First-principles data

With PET-OMat-S (machine-learned potential), we obtain for CoNiSe4 (space group P2/m) a polycrystalline shear modulus in the Voigt-Reuss-Hill approximation of 38.57 GPa and a Young's modulus (Voigt–Reuss–Hill average) of 101.9 GPa.